Calculated properties

compound & space group & case & theory & surface formation energy [J m⁻²] \\
\hline
Pb7In16HfO40 & Fmm2 & (110) surface & DFT-r2SCAN & 1.11 \\
Sr3MgSi2O8 & C2/c & (11-2) surface & DFT-r2SCAN & 1.11 \\